First-principles data

compound  symmetry  theory  remark  ΔH_f [eV atom⁻¹]  observed
BiSbTe3  Immm  r²SCAN  -  0.0  -
NiPdGe  P6₃/mmc  DFT-LDA  -  -0.2  -
HfFe6Al6  Immm  GGA-PBE  -  -0.4  -
Pd₄SnTe₅Se₅  P3m1  DFT-LDA  doubtful: it includes the strain energy of another functional's geometry  -0.3  -
Bi₂S₂ICl  Pmn2₁  r2SCAN+D3(BJ)  -  -0.7  -
HgCl  I4/mmm  DFT-LDA  -  -0.7  formation enthalpy -265.22 kJ/mol for Hg2Cl2, or -0.68721 eV/atom (298 K)
Al₂NbTi  Fm3̄m  GGA-PBEsol  -  -0.1  -
TaInO₄  Cmc2₁  SevenNet-l3i5 (machine-learned potential)  -  -2.2  -
BiAuTeSe  R3m  LAK  doubtful: it includes the strain energy of another functional's geometry  0.0  -
TiMoC  R3m  MACE-MPA-0 (machine-learned potential)  -  -0.5  -
SnInAg  F4̄3m  GGA-PBE  -  0.1  -
Nb₂MoN₃  C2/m  GGA-PBE  doubtful: it includes the strain energy of another functional's geometry  -0.7  -